## *CH₃N(CH₂)CH₂ → *CH₃N(CH)CH₂ + *H on the Al/Ir-terminated IrAl(110) facet
rev-vdW-DF2 results
r(C···H) of the scissile bond in the transition structure: 1.62 Å
ν‡ (magnitude of the imaginary frequency, fixed slab): 823 cm^-1
q_ads(TS), net Bader charge: -1.06 e
E_ZPE(TS) − E_ZPE(IS): -0.14 eV

## conversion of the ring species cyclo[CH(O)CHCHCHCHCH]* to cyclo[CCHCH(O)CHCHCH]* with release of H* onto Ir(211)
rev-vdW-DF2 results
r(C···H) of the scissile bond in the transition structure: 1.62 Å
ν‡ (magnitude of the imaginary frequency, fixed slab): 895 cm^-1
q_ads(TS), net Bader charge: -0.58 e
E_ZPE(TS) − E_ZPE(IS): -0.19 eV

## surface reaction C₂H₂(a) → CHC(a) + H(a) on the Si termination of TiSi(210) (unit cell axes b < c < a)
rev-vdW-DF2 results
r(C···H) of the scissile bond in the transition structure: 1.56 Å
ν‡ (magnitude of the imaginary frequency, fixed slab): 1110 cm^-1
q_ads(TS), net Bader charge: -1.97 e
E_ZPE(TS) − E_ZPE(IS): -0.17 eV

## the reaction CH4* → CH3* + H* on Si-terminated C49-TiSi2(021) (axes a < c < b)
rev-vdW-DF2 results
remark: the barrier may be too low, as DFT didn't follow the whole path
r(C···H) of the scissile bond in the transition structure: 1.70 Å
ν‡ (magnitude of the imaginary frequency, fixed slab): 300 cm^-1
q_ads(TS), net Bader charge: -0.77 e
E_ZPE(TS) − E_ZPE(IS): -0.11 eV